Simulation summary

| Compound | Symmetry | Case | Method | Remark | Result |
|---|---|---|---|---|---|
| GaNiTa | F-43m | at a temperature of 600 K | r²SCAN | - | frequency below which heat is carried (50%) 59 cm-1; frequency below which heat is carried (90%) 124 cm-1 |
| Na2O10Te2U | C2/m | free holes | r²SCAN with spin–orbit coupling | The holes are so heavy that they may hop rather than move in bands, which the calculation assumes | highest power factor over relaxation time (300 K) 9.2 ×10¹⁰ W/(m K² s); highest power factor over relaxation time (600 K) 12 ×10¹⁰ W/(m K² s); highest power factor over relaxation time (900 K) 12 ×10¹⁰ W/(m K² s) |
| SrSb2O4 | C2/m | at 300 K | r²SCAN+rVV10 | - | cubic forces at classical thermal displacements percent of harmonic 16; four phonon percent of heat carrying phonons scattering 7; tunnelling percent of conductivity 8 |
| BiLa3O7 | Cmcm | n-type carriers | HSE06 with spin–orbit coupling | - | Seebeck coefficient at 600 K (doping 1e+18 per cm³) -547 μV/K; Seebeck coefficient at 600 K (doping 1e+19 per cm³) -350 μV/K; Seebeck coefficient at 600 K (doping 1e+20 per cm³) -167 μV/K; Seebeck coefficient at 600 K (doping 1e+21 per cm³) -50 μV/K |